First-principles data

When F atom adsorbed on Rh(111) at a F precoverage of 9.9 nm⁻² (1.01 nm² surface supercell) is calculated with rev-vdW-DF2, the nearest-neighbour F_ads–Rh_surf distance is 1.91 Å.

When the formation of CH₃N(CH₂)NH₂* and H* from (CH₃)₂NNH₂* on the Mo(110) slab with EtCp preadsorbed at a surface density of 2.3 nm⁻² (1.75 nm² surface supercell) is calculated with harmonic transition-state theory on r2SCAN+rVV10//rev-vdW-DF2 (remark: the same calculation in rev-vdW-DF2 missed its lab check on clean surfaces' barriers; any barrier to entering the layer is left out; may be too fast, as any rise to the separated fragments isn't counted), the log10 of the reactive sticking coefficient at 300 °C, neglecting site blocking by the layer is -2.0.

We ran rev-vdW-DF2 on a bilayer of ZrSSe (Se-Zr-S from the bottom) on GaSe in AbbA BaC stacking (sites lettered from the bottom, anions in capitals, strained to a common lattice) (remark: not checked against measurements) and found that its VBM relative to the vacuum level above is -5.888 eV and its E_C − E_vac,top is -5.294 eV.

When a phosphorus adatom on aluminum (111) is calculated with transition-state theory on PBEsol with r2SCAN+rVV10's prefactor (remark: the same calculation in r2SCAN+rVV10 missed its lab check on barriers), the hopping rate per path in the easiest direction at 25 °C is 1.3e+07 s⁻¹, the hopping rate per path in the easiest direction at 100 °C is 1.8e+08 s⁻¹, the hopping rate per path in the easiest direction at 250 °C is 3.5e+09 s⁻¹ and the hopping rate per path in the easiest direction at 400 °C is 1.8e+10 s⁻¹.

We ran ωB97M-V//r2SCAN+rVV10 with a CCSD(T) cluster correction on the etch step (*O)2Si(OH)2 + HF(g) + HF(g) → (*O)SiF(OH)2 + *OH + HF(g) (HF breaking the Si-O back bond, with a second HF as the proton's relay) on amorphous SiO2 with 4.1 OH per nm² (at a site where one Si atom starts bonded to O at 1.60, O at 1.63, O at 1.64, O at 1.64 Å, 1.45 nm² cell) (remark: r2SCAN+rVV10 missed its lab check on barriers; a higher saddle may lie on the way; one patch of a glass that a learned potential made; one site of one small amorphous model; the surface is metastable, as it has a lower form) and found that its reaction barrier with respect to the adsorbed reactant is 1.63 eV, its relative energy of the transition state, with the separated reactants as zero is 0.31 eV and its reverse reaction barrier with the products still adsorbed is 0.96 eV.

When Ni(CO)₄(g) + 2 Si₂H₆(g) → NiSi₂(s) + 4 CO(g) + 2 H₂(g) + 2 SiH₄(g) is calculated with CCSD(T) with measured sublimation enthalpies and rev-vdW-DF2's formation energy of the solid, the ΔH_r at 298 K is -0.08 eV.

When an added Ir atom in a-La₂Hf₂O₇ (in charge state +1, mean value across supercells) is calculated with r2SCAN+rVV10 on r2SCAN geometries (remark: not checked against measurements; a learned potential made the glass; a lower path may be missing), the E_m (10 Å, from lowest-energy site) is 2.69 eV.

We ran r2SCAN+rVV10 on the reaction Ga-O + HF → Ga-F + H-O of one molecule with one Ga-O bond in amorphous phase of Ga₂O₃ (at a typical 1.84 Å bond making Ga–O–Ga angles of 99° and 129°, target Ga bonded to 5 O, leaving O to 3 Ga) (remark: a learned potential made the glass; other bonds change too; the attacked bond doesn't fully break) and found that its zero-point vibrational energy (ZPVE) correction to the saddle-point energy relative to the free molecule and the gas-free glass is 0.05 eV and its ΔZPE of reaction (vs. free molecule + bare glass) is 0.11 eV.

When the reaction Si-N + CH3OH → Si-OCH3 + H-N of one molecule with one Si-N bond in SiBCN (amorphous, 8 at% H, model formula Si₂₈B₂₄N₅₄C₈H₁₀) (at one 1.77 Å bond picked for a low transition state, with the attacked Si bonded to 3 N and 1 C, and the leaving N to 1 H, 1 B and 1 Si at angles of 108° and 146° to the bond) is calculated with transition-state theory on r2SCAN+rVV10 (remark: not checked against measurements; the glass is a bond-switching model; other bonds change too; no tunnelling or back reaction), the log₁₀(k_0/s⁻¹) at 25 °C, with the zero-point term absorbed into the prefactor k_0 is 12.9, the log₁₀(k_0/s⁻¹) at 400 °C, with the zero-point term absorbed into the prefactor k_0 is 13.0 and the log₁₀(k_0/s⁻¹) at 900 °C, with the zero-point term absorbed into the prefactor k_0 is 13.0.

We ran DD-PBE0 on HSE06 geometries on a Mg_B-Mg_B pair in h-BN (in the -1 charge state with spin 1/2, roughly C1 point symmetry, at the measured lattice) (remark: this charge is never the stable one) and found that its total spin-up minus spin-down population of the B atoms is 0.01 electrons, its total spin-up minus spin-down population of the Mg atoms is 0.01 electrons and its total spin-up minus spin-down population of the N atoms is 0.98 electrons.

We ran r²SCAN on wurtzite GaN co-doped with Be (25% of cation sites) and Zr (25% of cation sites) (cell and ions relaxed to zero stress, one Ga₂₄Be₁₂Zr₁₂N₄₈ SQS cell, single ferroelectric domain) (remark: not checked against measurements) and found that its piezoelectric coefficient e33 is 1.75 C/m², its piezoelectric coefficient e31 is -0.21 C/m², its piezoelectric coefficient e15 is -0.04 C/m² and its effective thin-film piezoelectric coefficient e31,f is -0.98 C/m².

When a V_Ge-In_Ge pair in diamond-cubic Ge in Fd-3m, No. 227 (global-minimum configuration found for each charge state) is calculated with HSE (remark: the spin is unsure), the trap level E_t − E_v (-1/-2) is 0.43 eV, the linear pressure coefficient of ε(-1/-2) − E_VBM is 10 meV/GPa and the ∂(E_CBM − ε(-1/-2))/∂P is 40 meV/GPa.

We ran DD-r2SCAN on vanadium replacing Y in cubic Y₂O₃ in Ia-3, No. 206 (6-fold O-coordinated Y site, mean distance 2.28 Å, total magnetic moment 0 μB for q = +2 and 1 μB for q = +1) (remark: the host also self-traps holes; such barriers missed their lab check, and real ones can be far lower) and found that its hole capture barrier E_b (classical, CCD, initial charge state q = +1) is 0.28 eV and its hole capture barrier from Marcus theory (initial charge state +1) is 0.14 eV.

We ran rev-vdW-DF2 on the reaction AlH3(N(CH3)3)* → AlH2(N(CH3)3)* + H* on Al/Ni-terminated NiAl(110) precovered with 0.6 iPr-amd per nm² (1.64 nm² cell, iPr-amd: N,N'-diisopropylacetamidinate) and found that its length of the breaking Al-H bond in the transition state is 2.40 Å, its imaginary frequency of the transition state (magnitude, rigid slab) is 272 cm-1, its q_Bader(ads) at the TS is 0.34 e and its E_ZPE(TS) − E_ZPE(IS) is -0.05 eV.

When a bilayer of H-MoSTe (S-Mo-Te from the bottom) on H-MoSTe (Te-Mo-S from the bottom) in AbA CbC stacking (sites lettered from the bottom, anions in capitals) is calculated with optB86b-vdW (remark: not checked against measurements; sensitive to the choice of valence shells), the stacking energy relative to AbA BaB is -8.93 meV per unit cell and the d_int (distance between the layers' facing atomic planes) is 2.889 Å.

When the gas-phase dissociative ionization e⁻ + NbCl4(OiPr) → NbCl4 + OiPr⁺ (rearranged) + 2 e⁻ is calculated with B2GP-PLYP-D3(BJ)//ωB97X-D3(BJ) (remark: not checked against measurements), the minimum energy thermochemically required for the reaction at 0 K is 9.26 eV.